Calculated properties

Task: estimate the PBEsol result for HfO₂ in the orthorhombic Pbcn structure with 3.12% Co on the cation sublattice and 1.56% charge-compensating vacancies on the O sublattice (0 GPa, Hf₃₁CoO₆₃ quasirandom supercell, single configuration) (remark: not checked against measurements).
Answer: smallest of the three pseudocubic lattice parameters 4.905 angstrom, median of the three pseudocubic lattice parameters 5.199 angstrom and longest pseudocubic lattice parameter 5.705 angstrom

Task: estimate the LC-ωPBE-D3(BJ)/SMD//B3LYP-D4 with no outer waters result for the aqueous conversion of [B(O2)(OH)3]²⁻ (tetrahedral, singlet, ligand bound by 1 O) to [BO(O2)(OH)]²⁻ (trigonal planar, singlet, ligand bound by 1 O) (balanced by liquid water; ligand, in any protonation state: peroxide) (remark: not checked against measurements).
Answer: change in standard Gibbs free energy at 25 °C -0.4 kJ/mol

Q: What does r²SCAN+rVV10 give for a shorted capacitor of wurtzite Al0.67Sc0.33N (0001) on Ti-ended TiN(111) and under Ru(0001) (8 cation planes thick, ordered alloy with zigzag chains of the rarer cation, rock-salt TiN and hcp Ru strained to fit the film, abrupt single-domain model, at the bottom electrode) (remark: this method missed its lab check; the bottom electrode is strained by up to 5.6%; includes any change in the interface's bonding)?
A: The change in the interfacial barrier E_C − E_F on ferroelectric switching (P away from minus toward the electrode) is -1.04 eV, the switching-induced shift of the electron injection barrier, extrapolated to a thick film (P away from minus toward the electrode) is -0.99 eV and the effective electrode screening length (λ_eff) is -0.041 angstrom.

Task: estimate the r2SCAN result for interstitially incorporated Ge in amorphous Al₂O₃ (defect charge +4, energetically preferred site of each cell, arithmetic mean over cells) (remark: a learned potential made the glass).
Answer: Bader charge of Ge 2.51 e and net spin magnetization 0 μB

Task: estimate the ωB97M-V//ωB97X-D3(BJ) result for the gas-phase dissociation ZnF⁺ → Zn + F⁺ (remark: not checked against measurements).
Answer: dissociation energy (T = 0 K) 10.93 eV

Task: estimate the one-shot HSE06 on r²SCAN+rVV10 orbitals and geometries result for a free-standing (010) film of 12 cation layers cut from polar orthorhombic (Pca21) HfO2 (polar axis c, bare) (remark: not checked against measurements; the k-mesh can miss a band edge).
Answer: electron affinity (EA) based on the bulk conduction band edge, averaged over the top and bottom surfaces 2.23 eV

Q: What does RPBE give for the Σ7 (321)[-111] symmetric tilt grain boundary in bcc Nb (remark: not checked against measurements; the work of separation may be too high)?
A: The work of separation per unit area is 3.32 J/m2.

Q: What does ωB97M-V//PBE0-D3(BJ) give for the gas-phase reaction SiI(CH3)3 → Si(CH2)(CH3)2 + HI (remark: not checked against measurements)?
A: The heat of reaction, ΔH, at 298 K is 310.1 kJ/mol.

Task: estimate the HSE06 on r²SCAN geometries result for an O atom (bonded to 1 In and 3 Zn; 3.00 Å from the defect) at an O vacancy holding one H (charge -1; as H on metal; the missing O was bonded to 4 Zn; nearest metals Zn at 1.8 Å, Zn at 1.9 Å, Zn at 2.4 Å, Zn at 2.6 Å and Zn at 3.2 Å) in amorphous In-Zn mixed oxide with a molar In-to-Zn ratio of 1:5 (remark: such values missed their lab check; a learned potential made the glass; it may ionize in a larger cell; metals trap two of the electrons, and in HSE06 such forms are almost never as stable as charge +1).
Answer: ¹⁷O quadrupolar coupling constant C_Q -1.12 MHz

Task: estimate the r²SCAN+rVV10 result for a C atom (in C7H11Ru; bonded to 3 C and Ru; one of 2 alike) of the adsorbed product of the step O-H* + Ru(EtCp)(dmpd) → O-Ru(dmpd)* + EtCpH (dmpd = 2,4-dimethylpentadienyl) on SiO₂(101) (α-cristobalite, single SiOH: 4.9 nm⁻²) (adsorption density 0.61 nm⁻²) (remark: the product may have lower forms).
Answer: shortest C–C bond length 1.42 angstrom, longest C–C bond length 1.50 angstrom, d(C–Ru) 2.15 angstrom and z coordinate relative to the highest non-hydrogen atom of the slab without adsorbate 2.5 angstrom

Task: estimate the ωB97M-V/C-PCM//B3LYP-D4 result for Si(OSiH₃)₂(SiH₃)-H + HF₂⁻ (Si-H cleavage in water, Si native oxide cluster model) (3 extra explicit H2O, [etchant] = 1 M, associative pathway) (remark: this method missed its lab check; a lower path may exist).
Answer: ΔG‡ at 25 °C (maximum rise in G from the reactants or any prior minimum) 104.9 kJ/mol and log10 of the Eyring rate constant per bond (s⁻¹) at 25 °C and 1 M etchant -5.6

Q: What does HISS give for interstitial H near Si₃N₄ on polar GaN faces (2.5 Å into the amorphous Si3N4 from interface 2, the N face, (000-1), of GaN against Si3N4, bonded to 1 N at charge +1, bonded to 1 Si at charge -1, Fermi level at the VBM of GaN, against H2 molecules) (remark: one site in one model; the H stays a proton, with its electrons on the stack's own atoms; not checked against measurements)?
A: The defect formation energy E_f for q = 0 is 0.26 eV.

Task: estimate the r²SCAN+rVV10 result for HfO₂ + 6.25 at.% Y (cation basis), orthorhombic Pbca, antipolar, with 1.56% of O sites empty to balance the dopant charge (0 GPa, Hf₃₀Y₂O₆₃ quasirandom supercell, single configuration).
Answer: smallest of the three pseudocubic lattice parameters 5.023 angstrom, median of the three pseudocubic lattice parameters 5.069 angstrom and longest pseudocubic lattice parameter 5.234 angstrom

Task: estimate the r²SCAN+rVV10 result for calcium- and silicon-codoped wurtzite AlN, with 16.7% and 16.7% of cation sites occupied, respectively ((0001) film, biaxial strain ε = -1%, one quasi-random cation arrangement in an Al₃₂Ca₈Si₈N₄₈ cell).
Answer: mean Z*_⊥(Al), perpendicular to c 2.58 e, mean Z*_33 of Al (3 ∥ c) 2.70 e, mean Z*_⊥(Ca), perpendicular to c 2.21 e, mean Z*_33 of Ca (3 ∥ c) 2.21 e, mean Z*_⊥(Si), perpendicular to c 3.10 e and mean Z*_33 of Si (3 ∥ c) 3.17 e

Q: What does transition-state theory on HSE06-D3(BJ)//r²SCAN+rVV10 give for the reaction C4H12NOSi* + H2 → C4H13NOSi + H* at a full inhibitor layer of bis(dimethylamino)dimethylsilane (bound by SiMe2(NMe2)2 + H* → SiC4H12N* + C2H7N; 1.8 per nm²) on amorphous Al₂O₃ with 7.2 OH/nm² (10 Pa gas pressure, 1.11 nm² cell) (remark: r2SCAN+rVV10 missed its lab check on layers' densities and losses; an unconfirmed saddle; one patch of a glass that a learned potential made; the slab has a lower form; with estimated vibrations)?
A: The Arrhenius parameter E_a for the rate constant from the adsorbed state at 250 °C is 1.85 eV, the log10 of the surface reaction rate constant relative to the adsorbed state, k in s⁻¹, T = 250 °C is -4.7 and the log10 of the reaction probability at 250 °C is -20.0.

Q: What does HISS give for Os on Zr's site in monoclinic ZrO2 [P21/c] (net spin 3 μB at charge +1 and 2 μB at charge 0) (remark: such values missed their lab check)?
A: The emission FWHM at 0 K for electron capture in charge state +1 is 0.56 eV.

Task: estimate the harmonic transition-state theory on RPBE//rev-vdW-DF2 result for cyclo[CH₂CHCHCHCHCHCHCH]* to cyclo[CCHCH₂CHCHCHCHCH]* + H* over Al-terminated θ-CuAl₂(001) (remark: the surface itself rearranges).
Answer: log10 of the rate constant of the forward reaction in s⁻¹ at 200 °C -3.4, log10 of the rate constant of the forward reaction in s⁻¹ at 300 °C -0.6, log10 of the rate constant of the forward reaction in s⁻¹ at 400 °C 1.4 and log10 of the reverse rate constant in s⁻¹ at 300 °C, per site at unit coverages 1.7

Q: What does HSE06 give for C on O's site next to a vacancy of O in HfZrO4 [Pc] (polar orthorhombic phase, Hf and Zr in alternate (001) planes, charge +1, spin 1/2, on the O site with 2 Hf and 2 Zr at a mean 2.19 Å and the O site with 2 Hf and 2 Zr at a mean 2.19 Å, about C1 symmetry, nucleus: O with 2 Hf at 2.06 to 2.12 Å and 1 Zr at 2.11 Å, 2.83 Å from the atom with the most spin) (remark: this charge is never the stable one)?
A: The isotropic ¹⁷O HFCC is -8.26 MHz, the ¹⁷O anisotropic hfi parameter (A∥ − a)/2 is -4.30 MHz, the ¹⁷O nuclear quadrupole coupling e²Qq/h is 1.45 MHz, the η is 0.52, the spin-up minus spin-down electron count in the atom's Voronoi cell is 0.026 electrons and the atomic s spin population ρ_s (PAW sphere) is 0.001 electrons.

Task: estimate the rev-vdW-DF2 result for imidazole adsorbed on bare Cu(111) (intact molecule, surface coverage 1.14 nm^-2) (remark: the same calculation in r2SCAN+rVV10 missed its lab check).
Answer: adsorption energy E_ads (negative = exothermic) -0.85 eV

Q: What does ωB97M-V//PBE0-D3(BJ) give for the gas-phase reaction Zr(NEt2)4 + NH3 → Zr(NH2)(NEt2)3 + HNEt2 (remark: not checked against measurements)?
A: The ΔrH(298 K) is -2.3 kJ/mol, the Gibbs free energy of reaction at 298 K and 1 bar is -16 kJ/mol, the Gibbs free energy of reaction at 500 K and 1 bar is -27 kJ/mol and the Gibbs free energy of reaction at 700 K and 1 bar is -39 kJ/mol.

Task: estimate the PBEsol result for perovskite-type CaZrO₃ ((001) epitaxial film at a biaxial misfit strain of -1%, P21/m phase) (remark: not checked against measurements).
Answer: calculated band gap E_g 4.01 eV

Q: What does B2GP-PLYP-D3(BJ)//ωB97X-D3(BJ) give for electron-impact cracking of AlH(NH₂)₂ gas to Al(NH₂)₂⁺ + H + 2e⁻ (remark: not checked against measurements)?
A: The 0 K thermochemical threshold energy is 10.25 eV.

Q: What does r²SCAN+rVV10 give for an O atom (bonded to C, and to Si of the surface; O-C 1.20 Å, O-surface Si 1.95 Å) of intact adsorbed Mo(CO)6 on bare Si(100) p(2×2) surface with tilted dimers (adsorption density 0.85 nm⁻²) (remark: at best metastable, as a reacted form is lower)?
A: The z coordinate relative to the highest non-hydrogen atom of the slab without adsorbate is 1.3 angstrom.

Q: What does DD-r²SCAN give for Nb on Si's site in β-Si3N4 [P63/m] (net spin 0 μB at charge +1 and 1 μB at charge 0) (remark: such barriers missed their lab check, and real ones can be far lower)?
A: The classical barrier for hole capture at charge state 0 (configuration-coordinate diagram) is 1.84 eV and the non-radiative hole-capture barrier by Marcus theory, starting from charge state 0 is 1.69 eV.

Task: estimate the r²SCAN+rVV10 result for Al-doped rutile TiO₂ with 2 Al replacing Ti and 1 O vacancy per 8 formula units ((110) film with 50% of its lattice mismatch to IrO₂ taken up as strain, most stable arrangement identified, monoclinic Cm, axes as in ideal rutile, taking a ≤ b) (remark: not checked against measurements; undoped rutile TiO2 comes out much too soft; includes local shifts around the defects).
Answer: average polar shift of Ti in the a direction 0.035 angstrom, polar displacement parallel to b averaged over titanium sites 0.035 angstrom, mean Ti polar displacement along the c axis 0.082 angstrom and polarization estimated from nominal ionic charges 14.9 μC/cm2

Task: estimate the r2SCAN result for an O vacancy with added H near the interface of amorphous HfO2 on amorphous InGa3Zn2O8 (0.1 Å into the amorphous HfO2 from interface 2) (remark: one site in one model; one charge is only metastable; the glass itself may hold the carrier; the passivant doesn't stay bonded at the defect; a nearby site is lower; a lower state of another sort isn't counted; the same calculation in HSE06 missed its lab check).
Answer: ε(+3/+1) − E_VBM, a-InGa₃Zn₂O₈ 2.07 eV

Task: estimate the CCSD(T)//ωB97X-D3(BJ) result for electron-impact cracking of CF₃CHF gas to CF₃CF⁺ + H + 2e⁻ (parent molecule: 1,2,2,2-tetrafluoroethyl radical) (remark: not checked against measurements).
Answer: 0 K thermochemical threshold energy 14.53 eV

Task: estimate the B2GP-PLYP-D3(BJ)//ωB97X-D3(BJ) result for the gas-phase dissociative electron attachment e⁻ + PHMe → PH⁻ + CH3 (remark: not checked against measurements).
Answer: 0 K thermochemical threshold energy 1.88 eV

Q: What does a collision-limit estimate on PBE0-D3(BJ) give for the gas-phase reaction Si(NH2)(NMe2)3 → Si(NH2)(NMe2)2 + NMe2 (remark: not checked against measurements)?
A: The common logarithm of an upper bound on the high-pressure-limit rate constant in s⁻¹ at 200 °C is -22.0, the common logarithm of an upper bound on the high-pressure-limit rate constant in s⁻¹ at 300 °C is -14.5 and the common logarithm of an upper bound on the high-pressure-limit rate constant in s⁻¹ at 400 °C is -9.2.

Q: What does LAK on r²SCAN geometries give for an In atom (bonded to 6 O; 3.94 Å from the defect) at an O vacancy holding one H (charge -1; as H on metal; the missing O was bonded to 3 In; nearest metals In at 2.1 Å, In at 2.4 Å, In at 2.5 Å, In at 3.2 Å and In at 3.6 Å) in amorphous In2O3 (remark: such values missed their lab check, which had only other elements; a learned potential made the glass; it may ionize in a larger cell; metals trap two of the electrons, and in HSE06 such forms are almost never as stable as charge +1; includes a lasting rearrangement of the glass; the sign means little, as η is near 1)?
A: The ¹¹⁵In nuclear quadrupole coupling constant (C_Q) is -160 MHz.

Task: estimate the optB88-vdW//r²SCAN+rVV10 result for the reaction HfCp(NMe2)3 → C11H22HfN3* + H* (by C-H scission; HfCp(NMe2)3 = (cyclopentadienyl)tris(dimethylamido)hafnium) at a full inhibitor layer of CF3COOH (bound by CF3COOH → C2OF3* + O* + ½ H2; 3.4 per nm²) on W(110) (clean surface) (1.48 nm² of surface per supercell) (remark: not checked against measurements; a product has no bond to the surface, and might desorb).
Answer: energy of the adsorbed products relative to the separated reactants -2.11 eV

Q: What does r²SCAN+rVV10 give for a single Pt adatom on suspended graphene with one C vacancy, biaxially stretched by 2% (remark: not checked against measurements; leaving the opening costs more)?
A: The ΔE‡ for passage through the sheet, relative to the landing site is 2.27 eV.